DFT results

ordered ZnSn0.5Si0.5N2 (Pc, No. 7)
functional: DFT (PBE)
density: 5.697 g/cm³
mean distance to the nearest neighbour: 1.873 Å
lattice constant a: 5.311 Å
lattice constant b: 5.602 Å
lattice constant c: 8.412 Å
β of the conventional cell: 129.0 °

ordered Mg0.5Zn0.5SiAs2 (I-4, No. 82)
functional: DFT (PBEsol)
density: 4.127 g/cm³
mean distance to the nearest neighbour: 2.404 Å
lattice constant a: 5.737 Å
lattice constant c: 10.89 Å
mean distance from Zn to its 4 nearest neighbours: 2.474 Å
mean distance from Mg to its 4 nearest neighbours: 2.572 Å

NbW (Pm-3m, No. 221)
functional: DFT (PBE)
density: 13.54 g/cm³
mean distance to the nearest neighbour: 2.804 Å
mean distance from Nb to its 8 nearest neighbours: 2.804 Å
mean distance from W to its 8 nearest neighbours: 2.804 Å

TaNbV2O10 (Pm)
functional: r2SCAN meta-GGA
density: 4.181 g/cm³
mean distance to the nearest neighbour: 1.780 Å
lattice constant b: 3.407 Å
lattice constant c: 12.20 Å
β of the conventional cell: 91.65 °
mean distance from Ta to its 5 nearest neighbours: 1.929 Å

ordered GeSe0.25S0.75 (Pm, No. 6)
functional: rev-vdW-DF2
density: 4.493 g/cm³
mean distance to the nearest neighbour: 2.472 Å
lattice constant a: 4.322 Å
lattice constant b: 3.737 Å
lattice constant c: 10.66 Å
β of the conventional cell: 90.19 °

PtLi2H2 (I4/mmm, No. 139)
functional: DFT (PBEsol)
density: 7.193 g/cm³
mean distance to the nearest neighbour: 1.785 Å
mean distance from Li to its nearest neighbour: 1.978 Å

Cu5Au4Zn3 (P321, No. 150)
functional: DFT (PBE)
density: 12.24 g/cm³
mean distance to the nearest neighbour: 2.676 Å
lattice constant a: 4.849 Å
lattice constant c: 8.670 Å
mean distance from Cu to its 12 nearest neighbours: 2.741 Å
mean distance from Au to its 12 nearest neighbours: 2.755 Å

ordered Mg0.5Zn0.125Hg0.375Se0.25Te0.75 (Cm, No. 8)
functional: DFT (PBE)
density: 5.339 g/cm³
mean distance to the nearest neighbour: 2.703 Å
lattice constant a: 12.69 Å
lattice constant b: 9.094 Å
lattice constant c: 9.098 Å
β of the conventional cell: 90.11 °

ordered In0.25Ga0.75AlO3 (R3, No. 146)
functional: DFT (PBEsol)
density: 5.522 g/cm³
mean distance to the nearest neighbour: 1.897 Å
lattice constant a: 4.950 Å
lattice constant c: 26.53 Å
mean distance from Ga to its 6 nearest neighbours: 2.014 Å
mean distance from In to its 6 nearest neighbours: 2.157 Å

ordered TaBr2.5Cl1.5 (Cm, No. 8)
functional: PBE+D3(BJ)
density: 5.267 g/cm³
mean distance to the nearest neighbour: 2.480 Å
lattice constant a: 12.21 Å
lattice constant b: 6.925 Å
lattice constant c: 8.612 Å
β of the conventional cell: 131.3 °

AlIn2GaN4 (Cm)
functional: DFT (PBE)
density: 5.889 g/cm³
mean distance to the nearest neighbour: 1.993 Å
lattice constant a: 12.37 Å
lattice constant b: 3.360 Å
lattice constant c: 5.868 Å
β of the conventional cell: 117.9 °

ordered YScAl0.5In0.5N3 (C2, No. 5)
functional: DFT (PBE)
density: 5.477 g/cm³
mean distance to the nearest neighbour: 2.192 Å
lattice constant a: 5.697 Å
lattice constant b: 9.803 Å
lattice constant c: 5.694 Å
β of the conventional cell: 109.8 °